First-principles data

## TiNbGe2 [Cmmm, orthorhombic], (100)-oriented surface, 7.2 Å film
DFT-LDA results
remark: doubtful: it includes the strain energy of another functional's geometry
E_surf: 2.1 J/m2

## Al3P2As [Imm2, orthorhombic], (010)-oriented surface, 17.6 Å film
GGA-PBE results
remark: doubtful: it includes the strain energy of another functional's geometry
E_surf: 0.9 J/m2

## SiGeO4 [C2221], (110) surface, 5.0 Å film
GGA-PBE results
remark: doubtful: it includes the strain energy of another functional's geometry
E_surf: 0.6 J/m2

## La2OS2 [Pnma], (010) surface, 4.1 Å film
SevenNet-l3i5 (machine-learned potential) results
E_surf: 0.6 J/m2

## zinc-blende cadmium sulfide [F-43m, cubic], (110)-oriented surface, 10.3 Å film
DFT-LDA results
E_surf: 0.6 J/m2

## MgCdAsCl [P3m1], (11-20) surface, 6.6 Å film
r2SCAN meta-GGA results
E_surf: 0.3 J/m2

## Zr3Si2 [P4/mbm, tetragonal], (100)-oriented surface, 10.7 Å film
DFT-LDA results
remark: doubtful: it includes the strain energy of another functional's geometry
E_surf: 2.5 J/m2

## WGe2 [I4/mmm], (110) surface, 9.5 Å film
PET-OMAD-S (machine-learned potential) results
E_surf: 1.7 J/m2

## IrO2 (iridium oxide) [P4_2/mnm, tetragonal], (001)-oriented surface, 6.4 Å film
GGA-PBE results
E_surf: 2.2 J/m2

## ordered Cd0.4Zn0.6S0.8Se0.2 [R3m, rhombohedral], (11-20)-oriented surface, 5.9 Å film
r2SCAN meta-GGA results
remark: doubtful: it includes the strain energy of another functional's geometry
E_surf: 0.5 J/m2

## TiNiGeSi [Pmn2_1, orthorhombic], (100)-oriented surface, 7.7 Å film
RPBE results
remark: doubtful: it includes the strain energy of another functional's geometry
E_surf: 1.0 J/m2

## LiAgCl2 [P4/mmm, tetragonal], (110)-oriented surface, 5.3 Å film
PET-OMAD-S (machine-learned potential) results
E_surf: 0.1 J/m2

## CsI3 [Pnma], (001) surface, 15.7 Å film
MS2 results
remark: doubtful: it includes the strain energy of another functional's geometry
E_surf: 0.1 J/m2

## L12 PdPt3, (111)-oriented surface, 9.1 Å film
LDA (VWN) results
remark: doubtful: it includes the strain energy of another functional's geometry
E_surf: 2.1 J/m2

## Sc2Pb [P6_3/mmc, hexagonal], (10-10)-oriented surface, 17.8 Å film
DFT-LDA results
remark: doubtful: it includes the strain energy of another functional's geometry
E_surf: 1.3 J/m2

## ordered Sc0.5Al0.5N [P4/mmm, tetragonal], (110)-oriented surface, 8.7 Å film
r2SCAN meta-GGA results
remark: doubtful: it includes the strain energy of another functional's geometry
E_surf: 1.1 J/m2

## GaAl2AsSb2 [P3m1, trigonal], (11-20)-oriented surface, 8.6 Å film
GGA-PBEsol results
remark: doubtful: it includes the strain energy of another functional's geometry
E_surf: 0.6 J/m2

## rock-salt lead selenide, (110)-oriented surface, 13.1 Å film
DFT-LDA results
E_surf: 0.5 J/m2

## c-boron arsenide, (110)-oriented surface, 10.2 Å film
PBE+D3(BJ) results
remark: doubtful: it includes the strain energy of another functional's geometry
E_surf: 1.9 J/m2

## LiNiO2 (lithium nickel oxide) [C2/m, monoclinic], (100)-oriented surface, 4.8 Å film
GGA-PBE results
E_surf: 0.6 J/m2

## FeMo2 [P-3m1, trigonal], (11-20)-oriented surface, 10.9 Å film
PET-OMat-S (machine-learned potential) results
E_surf: 2.5 J/m2

## SnWO4 [I41md], (110) surface, 4.8 Å film
GGA-PBEsol results
E_surf: -0.1 J/m2

## BaMg2 [P63/mmc], (10-10) surface, 16.8 Å film
r2SCAN meta-GGA results
remark: doubtful: it includes the strain energy of another functional's geometry
E_surf: 0.5 J/m2

## wurtzite MgO [P63mc], (10-10) surface, 11.4 Å film
GGA-PBE results
remark: doubtful: it includes the strain energy of another functional's geometry
E_surf: 1.4 J/m2
measured: MgO (Fm-3m): mean surface energy 1 J/m² (298 K, in vacuum or inert gas)